DFT results

crystal & case & theory & remark & result \\
\hline
T-phase (P42/nmc) Hf$_{0.5}$Zr$_{0.5}$O$_{2}$ (001) film with 6 layers of metal ions and vacuum on both sides & indexed with a = 3.6 Å, b = 3.6 Å, c = 5.2 Å, alternating Hf/Zr layers, coverage of 2 HCl per 26 Å² surface cell on each side & r²SCAN+rVV10 & not checked against measurements; the bare film is only metastable & adsorption energy per HCl relative to the bare film (negative if favorable) -1.505 eV \\
free-standing (101) slab of polar orthorhombic (Pca21) ZrO$_{2}$ with 8 cation layers & polarization along c, 2 F⁻ adsorbed on the positive surface and 2 O replaced by F on the negative surface per 37 Å² cell & one-shot HSE06 on r²SCAN+rVV10 orbitals and geometries & not checked against measurements; includes the effect of the field from its faces' net charge; the bare film is only metastable & total-energy change from the pristine slab per charge pair introduced at the surfaces, with HF as reactant and H$_{2}$O as product (negative = exothermic) -2.806 eV \\
free-standing (101) slab of polar orthorhombic (Pca21) HfO$_{2}$ with 8 cation layers & P ∥ c, Cl⁻(ads) on the P+ face and H⁺(ads) on the P− face, 1 of each per 36 Å² cell & PBEsol on r²SCAN+rVV10 geometries & not checked against measurements; the bare film is only metastable & energy of reaction of the pristine film with HCl, per charge pair formed on its faces (negative if exothermic) -3.616 eV \\